Computed values

Task: estimate the TASK on r2SCAN geometries result for 4H-SiC (P63mc) with In on 0.781% of the C sites (3.8×10²⁰ cm⁻³) (periodic array of neutral dopants, site beside 4 Si (hexagonal), at the undoped r2SCAN lattice, site symmetry 3m, no spin-orbit coupling) (remark: not checked against measurements; another form is close in energy, and other methods may prefer it).
Answer: In character of the CBM 2.1 % and spin splitting at the bottom of the conduction band (E$_{minority}$ − E$_{majority}$) 0.008 eV